Computed values

Crystal	Case	Theory	Remark	¹⁷O quadrupolar coupling constant C_Q [MHz]	EFG tensor asymmetry
amorphous oxide of In and Ga in the atomic ratio 2:1	O atom (bonded to 1 In and 2 Ga; 3.43 Å from the defect) at an O vacancy (charge 0; the missing O was bonded to 2 In and 1 Ga; nearest metals Ga at 1.7 Å, In at 1.9 Å, In at 2.4 Å, In at 3.0 Å and Ga at 3.1 Å)	r2SCAN	such values missed their lab check; a learned potential made the glass	4.22	0.58